Simulation summary

Crystal & Space group & Case & Method & Remark & Result \\
\hline
W2Sn2Te5S3 & P1 & - & r2SCAN+rVV10 & - & calculated electronic band gap 0.00 eV \\
Fe3Ni8 & C2/m & - & EAM (force field) & without LO-TO splitting & ω_max(Γ) 408 cm^-1 \\
HfFe2Al & P4/mmm & - & r²SCAN & - & unit-cell edge length a 4.198 Å; c lattice constant 3.050 Å \\
CsSrBiBr6 (11-20) surface & P312 & t_film = 11.5 Å & HISS & - & electron affinity χ 3.57 eV \\
Nb2WCo9 & P4/mmm & Mo substituting for Nb, 1 in 8 & HSE06 & - & substitution energy 1.31 eV \\
Ca6FeN5 & P63/mcm & - & r²SCAN & - & spin polarisation of the electronic states near the Fermi level 99.75 %; maximum atom-resolved spin moment 2.294 μ_B \\
Ba2FeTaO6 & P4/mmm & - & r²SCAN & not the ground state & density of states within about 0.4 eV of the Fermi energy 0.136 states/eV per atom; spin polarisation of the electronic states near the Fermi level -64.39 %; maximum atom-resolved spin moment 3.919 μ_B \\
pyrite-type PbO2 & Pa-3 & Cu substituting for Pb, 1 in 8 & HSE03 & - & calculated ε(lowest unoccupied) − ε(highest occupied) 0.000 eV; total magnetic moment per cell 1 μ_B; maximum atom-resolved spin moment 0.870 μ_B \\
Co3Ni2Ag (11-20) surface & P-6m2 & t_film = 3.8 Å & r²SCAN & - & surface energy per unit area 1.99 J/m² \\
Y2NiF8 & C2/m & - & PBEsol & without LO-TO splitting & ω_max(Γ) 586 cm^-1 \\
BiGaO3 & Pnma & - & HSE06 & - & unit-cell edge length a 5.584 Å; b-axis length 7.721 Å; c lattice constant 5.389 Å; crystallographic density Dx 9.339 g/cm³; mean nearest-neighbour (NN) spacing 2.057 Å; minimum atomic pair distance r_min 1.993 Å \\
LaZrNi2Ge2 (11-20) surface & P-3m1 & t_film = 8.3 Å & r²SCAN & - & mean nearest-neighbour (NN) spacing 2.526 Å; film thickness t from the outermost nuclear positions 6.388 Å; minimum atomic pair distance r_min 2.383 Å \\